When orthorhombic Ti2O3F2 [Cmmm] is calculated with r2SCAN+rVV10, the V/N is 12.6 Å^3/atom.
When BeSiO3 [Cc] is calculated with DFT (r2SCAN), the V/N is 10.5 Å^3/atom.
We ran DFT (r2SCAN) on monoclinic Sc2Co3Si5 [C2/c] and found that its V/N is 13.6 Å^3/atom.
We ran DFT (r2SCAN) on CrTiO5 [Cc] and found that its V/N is 13.5 Å^3/atom.